crystal  space group  case  theory  remark  electron work function [eV]
Ga3Cu3Pd  P6_3/m  (0001) facet, 10.4 Å film  DFT (PBEsol)  -  4.72
Mg2BaLi2Si2  R-3m  (10-10) facet, 5.2 Å film  DFT (PBEsol)  -  2.75
AlCu2Ta  P4/mmm  (110) facet, 8.1 Å film  TM  -  4.42
Sc7Y3  -  (100)-cut slab, about 8 Å thick ({110} on the underlying cubic axes), with Ti for the outermost Sc  hybrid DFT (HSE06)  doubtful  3.06
Ni4Rh3  -  (001)-cut slab, about 12 Å thick ({100} on the underlying cubic axes), with Ir for the outermost Rh  DFT (LDA)  doubtful  5.96
NbRh3  Pm-3m  (111) surface, 6.7 Å film  HSE12+SOC  -  5.07
IrMgO4  P2_1/c  (001) facet, 10.0 Å film  DFT (LDA)  -  5.72
CaPtAl  -  (100) film, about 7 Å thick, with Sn for the outermost Al  HISS+SOC  doubtful  4.13
InNi2Zr2  Cmmm  (110) facet, 11.3 Å film  DFT (r2SCAN)  -  3.69
CsRbO2Cl  Cm  (010) surface, 4.9 Å film  DFT (r2SCAN)  -  4.14
Zn2CuRh3  Cmmm  (010) facet, 6.3 Å film  hybrid DFT (HSE06)  -  4.86
Zn2HfMg  Fm-3m  (110) facet, 6.9 Å film  DFT (r2SCAN)  -  4.51
PtRh2Ir  R-3m  (11-20) facet, 12.2 Å film  mBEEF  -  4.90
AlNiCoRu  -  (100)-cut slab, about 7 Å thick, with Pt for the outermost Al  vdW-DF-C09  -  4.88
In3MgBa  -  (100)-cut slab, about 7 Å thick, with Al for the outermost In  DFT (PBEsol)  -  3.32
Ni2HfSi2  I4/mmm  (100) facet, 7.4 Å film  DFT (r2SCAN)  -  4.75
MgIn2  P-62m  (10-10) surface, 19.4 Å film  DFT (r2SCAN)  -  3.77
GaPt2YSi  P4/nmm  (100) facet, 6.2 Å film  BEEF-vdW  -  4.30
FeLaO3  R-3c  (11-20) facet, 5.4 Å film  LDA+SOC  -  4.70
CoV  Pm-3m  (110) surface, 6.1 Å film  optB88-vdW  -  4.44
Sc5Co4Ga  P4/mmm  (110) surface, 8.8 Å film  DFT (r2SCAN)  doubtful  3.85
MgSnP  -  (10-11) film, about 8 Å thick (on the ordered crystal's own axes), with Pb for the outermost Sn  DFT (r2SCAN)  -  4.00
SnCu3  Pm-3m  (111) facet, 11.0 Å film  hybrid DFT (HSE06)  -  4.48
Sc2Se3  -  Cd atom occupying a Sc lattice site (Cd_Sc) in a sheet, 1 in 14  DFT (PBEsol)  doubtful  6.37